When Cu2HgSnTe2Se2 (space group C2) is calculated with r²SCAN with spin–orbit coupling (remark: The undoped crystal's own electrons and holes change the coefficient by 10 μV/K or more up to 10¹⁹ per cm³ at 300 K, up to 10²⁰ at 600 K and up to 10²⁰ at 900 K, and the second set's often at heavier doping and lower temperature too. Those values, of which some even have their sign reversed, hang on the overlap, and on giving electrons and holes the same relaxation time. r2SCAN can close a real gap. HSE06 gives these bands a gap of 0.27 eV), the thermoelectric power of the undoped crystal at 300 K with density-of-states scattering is -100 uV/K, the thermoelectric power of the undoped crystal at 600 K with density-of-states scattering is -94 uV/K and the thermoelectric power of the undoped crystal at 900 K with density-of-states scattering is -86 uV/K. We ran r²SCAN with spin–orbit coupling on Ag₂HgSiSe₂S₂ (space group No. 5) (remark: The undoped crystal's own electrons and holes change the coefficient by 10 μV/K or more up to 10¹⁸ per cm³ at 600 K and up to 10¹⁹ at 900 K, and the second set's often at heavier doping and lower temperature too. Those values, of which some even have their sign reversed, hang on the gap, and on giving electrons and holes the same relaxation time. r2SCAN usually makes a gap too narrow. HSE06 gives these bands a gap of 1.25 eV) and found that its intrinsic σ/τ at 600 K is 0.012 ×10¹⁸ per Ω m s and its intrinsic σ/τ at 900 K is 0.16 ×10¹⁸ per Ω m s.